compound  space group  method  remark  energy of mixing from Na3OCl and Na3OBr in the Pm-3m structure [meV/atom]
cubic Na6O2BrCl  Fm-3m  PW91  doubtful: the cell and its end members may not have kept one structure  1.012